First-principles data

- BeCdSSe(11-20) surface (P3m1, trigonal), 5.7 Å thin film: HSE specific surface energy 0.09 J/m2
- Hf₂S₆V (R-3, rhombohedral), sheet, number of layers: 1: HSE06+D3(BJ) (remark: doubtful: it includes the strain energy of another functional's geometry) ΔE_f -1.44 eV/atom
- HfRuSi(1 0 0) surface (Pnma, orthorhombic), 9.5 Å thin film: r²SCAN specific surface energy 2.81 J/m2
- BPTa₂(11-20) surface (P6₃/mmc, hexagonal), 6.6 Å thin film: vdW-DF2 average DOS within approximately ±0.2 eV of the Fermi level 0.582 states/eV per atom